Computed values

crystal, space group, theory, splitting between the top valence band and the next same-spin band [eV]
iron tetrapolyvanadate (Fe2V4O13), "P2_1/c, No. 14", r2SCAN+U, 0.00
NaSr2NpTe4, "P2/m, No. 10", r2SCAN+rVV10, 0.14
Li3Sc3TcO8, R-3m, DFT-r2SCAN, 0.12
SrZnCmRuO6, "Pc, No. 7", DFT-r2SCAN, 0.00
NiCoO3, P-1, r2SCAN+U, 0.10
Sr3Ca5Mn8O24, "P4/mmm, No. 123", r2SCAN+U, 0.00
CuZrS3, P21/m, DFT-r2SCAN, 0.01
Mn2ScO4, "Imma, No. 74", r2SCAN+U, 0.25